{"compound": "magnesium beryllium selenide (MgBeSe2)", "space_group": "P-4m2", "method": "GW (G0W0 from r²SCAN)", "calculated band gap Eg [eV]": 4.28}
{"compound": "plumbic chloride", "space_group": "I-42m", "system": "pressurized to 1.5 GPa", "method": "sX-LDA", "calculated smallest direct gap [eV]": 2.392}